Calculated properties

Task: estimate the PBEsol result for ordered Sn0.5Ge0.5Te in R-3m (+1.2% biaxial strain in the (0001) plane).
Answer: lowest q = 0 optical phonon frequency ν_opt (minus sign if imaginary) -50.51 1/cm

Q: What does MACE-MPA-0 (machine-learned potential) give for ordered InTe0.5S0.5 in Fmmm?
A: The lowest q = 0 optical phonon frequency ν_opt (minus sign if imaginary) is -28.89 1/cm.

Task: estimate the PET-OMAD-S (machine-learned potential) result for SiGeC4P8 in P-43m.
Answer: lowest q = 0 optical phonon frequency ν_opt (minus sign if imaginary) -217.1 1/cm

Task: estimate the r2SCAN result for Mg4S2SeTe in P3m1.
Answer: lowest q = 0 optical phonon frequency ν_opt (minus sign if imaginary) 39.44 1/cm

Q: What does PET-OMAD-S (machine-learned potential) give for GaAlAsSb in P3m1 (+1% biaxial strain in the (0001) plane)?
A: The lowest q = 0 optical phonon frequency ν_opt (minus sign if imaginary) is 51.84 1/cm.

Task: estimate the GFN1-xTB (tight binding) result for GeSi2N4 in Imma (+1.6% biaxial strain in the (001) plane, other dimensions held).
Answer: lowest q = 0 optical phonon frequency ν_opt (minus sign if imaginary) 92.13 1/cm

Q: What does r2SCAN give for an ultrathin sheet of gallium(II) sulfide?
A: The lowest q = 0 optical phonon frequency ν_opt (minus sign if imaginary) is 75.38 1/cm.

Task: estimate the PBE result for molybdenum phosphide in P-6m2 (-2.4% biaxial strain in the (0001) plane).
Answer: lowest q = 0 optical phonon frequency ν_opt (minus sign if imaginary) 406.3 1/cm

Q: What does r2SCAN give for TiSn3O8 in Immm?
A: The lowest q = 0 optical phonon frequency ν_opt (minus sign if imaginary) is 104.6 1/cm.

Task: estimate the r2SCAN result for SrSn3 in Pm-3m.
Answer: lowest q = 0 optical phonon frequency ν_opt (minus sign if imaginary) -65.60 1/cm

Task: estimate the optB88-vdW result for WReS2Te2 in P-6m2.
Answer: lowest q = 0 optical phonon frequency ν_opt (minus sign if imaginary) 25.57 1/cm

Task: estimate the LDA result for trigonal tellurium.
Answer: lowest q = 0 optical phonon frequency ν_opt (minus sign if imaginary) 78.34 1/cm